DFT results

According to DFT (r2SCAN), a Sn_In center in InGaZnO4 (IGZO) in P2/m, no. 10 (with its cations ordered, in its lowest form at each charge) (remark: not checked against measurements) has a lowest eigenvalue of the elastic dipole tensor in charge state +1, with the Fermi level at the VBM (positive for lattice expansion) of -3.3 eV, an intermediate principal value of the elastic dipole tensor (positive = expansive) for charge state +1, Fermi level at the VBM of -1.7 eV and a maximum principal elastic dipole, charge +1, EF − E_VBM = 0 (positive for expansion) of 4.5 eV. At the RPBE level, the Zn_Ti-V_Ti complex in C54 titanium disilicide in Fddd, no. 70 (in the lowest form on its migration path) (remark: not checked against measurements) shows a minimum principal component of the elastic dipole tensor (positive = expansive) of -6.0 eV, an intermediate principal elastic dipole component (sign convention: positive = expansive) of 0.5 eV and a maximum eigenvalue of the elastic dipole tensor Pij (positive = expansive) of 2.7 eV. At the RPBE level, Zr on Au's site next to a vacancy of Au in Au in Fm-3m (in the lowest form on its migration path) (remark: the same calculation in PBEsol missed its lab check) shows a minimum principal component of the elastic dipole tensor (positive = expansive) of -3.3 eV, an intermediate principal elastic dipole component (sign convention: positive = expansive) of -3.0 eV and a maximum eigenvalue of the elastic dipole tensor Pij (positive = expansive) of -3.0 eV. According to DD-r2SCAN, a F_O center in hexagonal germania (in its lowest form at each charge) (remark: not checked against measurements) has a lowest eigenvalue of the elastic dipole tensor in charge state -1, with the Fermi level at the VBM (positive for lattice expansion) of -4.1 eV, an intermediate principal value of the elastic dipole tensor (positive = expansive) for charge state -1, Fermi level at the VBM of -0.3 eV and a maximum principal elastic dipole, charge -1, EF − E_VBM = 0 (positive for expansion) of 3.1 eV. At the DFT (PBEsol) level, a Li_i center in bixbyite indium(III) oxide (in the lowest form on its migration path) (remark: not checked against measurements) shows a lowest eigenvalue of the elastic dipole tensor in charge state +1, with the Fermi level at the VBM (positive for lattice expansion) of 4.6 eV, an intermediate principal value of the elastic dipole tensor (positive = expansive) for charge state +1, Fermi level at the VBM of 5.8 eV and a maximum principal elastic dipole, charge +1, EF − E_VBM = 0 (positive for expansion) of 7.7 eV. According to hybrid DFT (HSE06), a Co_Zr center in monoclinic zirconium dioxide (in its lowest form at each charge) (remark: the supercell may bias an open shell's anisotropy; not checked against measurements) has a lowest eigenvalue of the elastic dipole tensor in charge state -2, with the Fermi level at the VBM (positive for lattice expansion) of -2.9 eV, an intermediate principal value of the elastic dipole tensor (positive = expansive) for charge state -2, Fermi level at the VBM of -1.5 eV and a maximum principal elastic dipole, charge -2, EF − E_VBM = 0 (positive for expansion) of 6.7 eV. At the DD-r2SCAN level, the B_C-C_i complex in 4H-silicon carbide in P6_3mc, no. 186 (in its lowest form at each charge) (remark: not checked against measurements) shows a lowest eigenvalue of the elastic dipole tensor in charge state -1, with the Fermi level at the VBM (positive for lattice expansion) of 16.3 eV, an intermediate principal value of the elastic dipole tensor (positive = expansive) for charge state -1, Fermi level at the VBM of 22.6 eV and a maximum principal elastic dipole, charge -1, EF − E_VBM = 0 (positive for expansion) of 29.0 eV. According to DD-r2SCAN, the B_Mg-V_O complex in rock-salt magnesium oxide (in its lowest form at each charge) (remark: the supercell may bias an open shell's anisotropy; not checked against measurements) has a lowest eigenvalue of the elastic dipole tensor in charge state +2, with the Fermi level at the VBM (positive for lattice expansion) of 2.6 eV, an intermediate principal value of the elastic dipole tensor (positive = expansive) for charge state +2, Fermi level at the VBM of 4.8 eV and a maximum principal elastic dipole, charge +2, EF − E_VBM = 0 (positive for expansion) of 10.5 eV. According to hybrid DFT (HSE06), Y on Si's site in zinc-blende SiGe in F-43m (an ordered alloy, in its lowest form at each charge) (remark: not checked against measurements) has a lowest eigenvalue of the elastic dipole tensor in charge state 0 (positive for lattice expansion) of 8.2 eV, a median of the three elastic dipole tensor eigenvalues for the defect with charge 0 (positive when the crystal tends to expand) of 9.1 eV and a maximum eigenvalue of the elastic dipole tensor Pij for q = 0 (positive = expansive) of 9.1 eV. According to hybrid DFT (HSE06), the As_Si-O_i complex in α-quartz silica (in its lowest form at each charge) (remark: the supercell may bias an open shell's anisotropy; not checked against measurements) has a lowest eigenvalue of the elastic dipole tensor in charge state 0 (positive for lattice expansion) of 0.6 eV, a median of the three elastic dipole tensor eigenvalues for the defect with charge 0 (positive when the crystal tends to expand) of 3.1 eV and a maximum eigenvalue of the elastic dipole tensor Pij for q = 0 (positive = expansive) of 4.0 eV. At the hybrid DFT (HSE06) level, the C_N-V_N complex in beta-silicon nitride in P6_3/m, no. 176 (in its lowest form at each charge) (remark: not checked against measurements) shows a lowest eigenvalue of the elastic dipole tensor in charge state 0 (positive for lattice expansion) of -0.2 eV, a median of the three elastic dipole tensor eigenvalues for the defect with charge 0 (positive when the crystal tends to expand) of 0.3 eV and a maximum eigenvalue of the elastic dipole tensor Pij for q = 0 (positive = expansive) of 2.7 eV. According to DFT (r2SCAN), a H_i center in zinc-blende gallium arsenide (in its lowest form at each charge) has a lowest eigenvalue of the elastic dipole tensor in charge state -1, with the Fermi level at the VBM (positive for lattice expansion) of 0.6 eV, an intermediate principal value of the elastic dipole tensor (positive = expansive) for charge state -1, Fermi level at the VBM of 1.8 eV and a maximum principal elastic dipole, charge -1, EF − E_VBM = 0 (positive for expansion) of 1.8 eV.